First-principles data

rhombohedral CsTcF₆ (R3̄m) by r2SCAN meta-GGA -> ⟨V_Bader⟩(Cs) 35.4 Å^3, ⟨V_Bader⟩(Tc) 9.2 Å^3, ⟨V_Bader⟩(F) 17.1 Å^3
cubic Cs₂RbCdF₆ (Fm3̄m) by r2SCAN meta-GGA -> ⟨V_Bader⟩(Cs) 37.4 Å^3, ⟨V_Bader⟩(Rb) 22.9 Å^3, ⟨V_Bader⟩(Cd) 12.6 Å^3, ⟨V_Bader⟩(F) 17.1 Å^3
rhombohedral YCuZn₆ (R3̄m) by r2SCAN meta-GGA -> ⟨V_Bader⟩(Y) 16.7 Å^3, ⟨V_Bader⟩(Cu) 13.6 Å^3, ⟨V_Bader⟩(Zn) 16.3 Å^3
hexagonal HfCrSi (P6̄2m) by r2SCAN meta-GGA -> ⟨V_Bader⟩(Hf) 14.0 Å^3, ⟨V_Bader⟩(Cr) 13.2 Å^3, ⟨V_Bader⟩(Si) 19.5 Å^3
monoclinic Cu₄Ag₃ (C2/m) by r2SCAN meta-GGA -> ⟨V_Bader⟩(Cu) 12.1 Å^3, ⟨V_Bader⟩(Ag) 16.6 Å^3
orthorhombic KBr·H₂O (Pmma) by r²SCAN+rVV10 -> ⟨V_Bader⟩(K) 21.8 Å^3, ⟨V_Bader⟩(O) 22.1 Å^3, ⟨V_Bader⟩(H) 2.5 Å^3, ⟨V_Bader⟩(Br) 46.5 Å^3
monoclinic H₂TeCl₆ (C2/c) by r²SCAN+rVV10 -> ⟨V_Bader⟩(H) 4.3 Å^3, ⟨V_Bader⟩(Te) 17.8 Å^3, ⟨V_Bader⟩(Cl) 31.9 Å^3
tetragonal BaAgAu₂Sn (I4̄m2) by r2SCAN meta-GGA -> ⟨V_Bader⟩(Ba) 26.5 Å^3, ⟨V_Bader⟩(Ag) 21.4 Å^3, ⟨V_Bader⟩(Au) 27.1 Å^3, ⟨V_Bader⟩(Sn) 24.3 Å^3
Ba4AgZn (P4/mmm) by r²SCAN+rVV10 -> ⟨V_Bader⟩(Ba) 42.5 Å^3, ⟨V_Bader⟩(Ag) 43.5 Å^3, ⟨V_Bader⟩(Zn) 42.6 Å^3
triclinic C₁₃H₁₁NO (P1̄) by r²SCAN+rVV10 -> ⟨V_Bader⟩(C) 10.3 Å^3, ⟨V_Bader⟩(H) 5.7 Å^3, ⟨V_Bader⟩(O) 18.0 Å^3, ⟨V_Bader⟩(N) 13.7 Å^3
tetragonal NaHg₂InS₄ (I4̄2m) by r²SCAN+rVV10 -> ⟨V_Bader⟩(Na) 9.8 Å^3, ⟨V_Bader⟩(Hg) 26.0 Å^3, ⟨V_Bader⟩(In) 19.0 Å^3, ⟨V_Bader⟩(S) 31.5 Å^3
rhombohedral Sc₈C₄N (R3̄m) by r2SCAN meta-GGA -> ⟨V_Bader⟩(Sc) 13.1 Å^3, ⟨V_Bader⟩(C) 18.2 Å^3, ⟨V_Bader⟩(N) 17.4 Å^3